| Formula | System | Method | Remark | Result |
|---|---|---|---|---|
| amorphous Si3N4 with surface densities of 4.3 NH2 and 4.3 NH per nm² | reaction N-[C3H7Cl2Si]* + MoCl5 → N-MoCl4* + [C3H7Cl2Si]Cl at a full inhibitor layer of trichloro(propyl)silane (bound by Si(nPr)Cl3 + H* → SiC3H7Cl2* + HCl; 2.6 per nm²), in-plane cell area 1.16 nm² | HSE06-D3(BJ)//r2SCAN+rVV10 | not checked against measurements; from a constrained structure, not a true saddle; its edge-sharing tetrahedra may be unusually reactive; one patch of a glass that a learned potential made; the slab has a lower form | transition-state energy relative to the separated reactants 2.85 eV |
| bare Ru(0001) surface | reaction HfCp2Cl2 → C10H9Cl2Hf* + H* (by C-H scission; HfCp2Cl2 = dichlorobis(cyclopentadienyl)hafnium) at a full inhibitor layer of acetylacetone (enol) (bound by Hacac → C5H7O2* + ½ H2; 2.5 per nm²), less one molecule per cell,, in-plane cell area 1.57 nm² | optB88-vdW//r2SCAN+rVV10 | not checked against measurements | transition-state energy relative to the separated reactants -0.12 eV; surface reaction barrier starting from the adsorbed state 1.01 eV; ΔE‡ shift of the TS level by the inhibitor (inhibited − uninhibited, best site on each) 1.25 eV; ΔE, separated reactants → adsorbed products -0.42 eV |
| bare W(110) surface | reaction MoCp2H2 → MoH(C5H5)2* + H* (MoCp2H2 = bis(cyclopentadienyl)dihydridomolybdenum) at a full inhibitor layer of acetic acid (bound by AcOH → C2H3O2* + ½ H2; 7.4 per nm²), in-plane cell area 1.48 nm² | rev-vdW-DF2//r2SCAN+rVV10 | not checked against measurements; from a constrained structure, not a true saddle; the inhibitors move aside, over an unknown barrier | transition-state energy relative to the separated reactants 5.20 eV; surface reaction barrier starting from the adsorbed state 5.63 eV; ΔE‡ shift of the TS level by the inhibitor (inhibited − uninhibited, best site on each) 9.67 eV |
| a-SiO2 | reaction Si-O + H2O → Si-OH + H-O of one molecule with one Si-O bond, single reaction site picked for a low TS: breaking bond 1.63 Å, first shell of attacked Si 4 O, first shell of leaving O 2 Si, angle at leaving atom 117° | PBE0-D3(BJ) on r2SCAN+rVV10 geometries | barely checked against measurements; a learned potential made the glass; probably about 0.2 eV too low, to judge by coupled cluster on molecules; the attacked bond doesn't fully break | ΔE‡ (relative to the separated gas molecule and glass) 0.47 eV; barrier to reaction from the molecule's energetically most favourable state beside the bond 0.80 eV |
| non-crystalline Al2O3 with 7.2 surface OH groups per square nanometer | reaction Mo(MeCp)(CO)2(NO) → Mo(MeCp)(CO)(NO)* + CO (Mo(MeCp)(CO)2(NO) = dicarbonyl(methylcyclopentadienyl)(nitrosyl)molybdenum) at a full inhibitor layer of bis(dimethylamino)dimethylsilane (bound by SiMe2(NMe2)2 + H* → SiC4H12N* + C2H7N; 1.8 per nm²), less one molecule per cell,, in-plane cell area 1.11 nm² | optB88-vdW//r2SCAN+rVV10 | not checked against measurements; an unconfirmed saddle; one patch of a glass that a learned potential made; the slab has a lower form | transition-state energy relative to the separated reactants 0.10 eV; surface reaction barrier starting from the adsorbed state 1.31 eV; ΔE‡ shift of the TS level by the inhibitor (inhibited − uninhibited, best site on each) 0.06 eV |
| pristine (100) surface of TiN | reaction [C2H3O2]* + MoO2Br2 → Br* + [C2H3O2]MoO2Br* at a full inhibitor layer of acetic acid (bound by AcOH → C2H3O2* + ½ H2; 5.6 per nm²), in-plane cell area 1.78 nm² | optB88-vdW//r2SCAN+rVV10 | not checked against measurements; from a constrained structure, not a true saddle; the constraint may raise the top | transition-state energy relative to the separated reactants 0.54 eV |
| amorphous HfO2 with 6.7 OH per nm² | reaction O-H* + Ru(EtCp)2 → O-Ru(EtCp)* + EtCpH (Ru(EtCp)2 = bis(ethylcyclopentadienyl)ruthenium) at a full inhibitor layer of trimethoxy(propyl)silane (bound by Si(nPr)(OMe)3 + H* → SiC5H13O2* + CH4O; 2.5 per nm²), 1.19 nm² cell | r2SCAN+rVV10 | not checked against measurements; from a constrained structure, not a true saddle; one patch of a glass that a learned potential made | transition-state energy relative to the separated reactants 3.93 eV; surface reaction barrier starting from the adsorbed state 4.68 eV; ΔE‡ shift of the TS level by the inhibitor (inhibited − uninhibited, best site on each) 3.25 eV |
| bare Cu(111) surface | reaction HfCp(NMe2)3 → Hf(C5H5)(NMe2)2* + NMe2* (HfCp(NMe2)3 = (cyclopentadienyl)tris(dimethylamido)hafnium) at a full inhibitor layer of diethyl sulfide (bound by Et2S → C4H9S* + ½ H2; 2.7 per nm²), in-plane cell area 1.48 nm² | rev-vdW-DF2//r2SCAN+rVV10 | not checked against measurements; the inhibitors move aside, over an unknown barrier | transition-state energy relative to the separated reactants 1.98 eV; surface reaction barrier starting from the adsorbed state 2.63 eV; ΔE‡ shift of the TS level by the inhibitor (inhibited − uninhibited, best site on each) 2.17 eV; ΔE, separated reactants → adsorbed products 1.76 eV |
| bare Mo(110) surface | reaction Mo(NtBu)2(NMe2)2 → Mo(NtBu)(NMe2)2* + NtBu* (Mo(NtBu)2(NMe2)2 = bis(tert-butylimido)bis(dimethylamido)molybdenum) at a full inhibitor layer of butanethiol (bound by BuSH → C4H9S* + ½ H2; 5.9 per nm²), in-plane cell area 1.54 nm² | optB88-vdW//r2SCAN+rVV10 | not checked against measurements; a surface atom is drawn up, over an unknown barrier; the top may be a constrained point on the way into the layer | transition-state energy relative to the separated reactants 7.91 eV; ΔE‡ shift of the TS level by the inhibitor (inhibited − uninhibited, best site on each) 12.13 eV |
| non-crystalline Ta2O5 with 4.7 surface OH groups per square nanometer | reaction O-[C3H9Si]* + HfCl4 → O-HfCl3* + [C3H9Si]Cl at a full inhibitor layer of (dimethylamino)trimethylsilane (bound by SiMe3(NMe2) + H* → SiC3H9* + C2H7N; 3.9 per nm²), in-plane cell area 1.27 nm² | ωB97M-V//r2SCAN+rVV10 | not checked against measurements; a higher saddle may lie on the way; one patch of a glass that a learned potential made; the slab has a lower form | transition-state energy relative to the separated reactants 2.02 eV; surface reaction barrier starting from the adsorbed state 2.50 eV |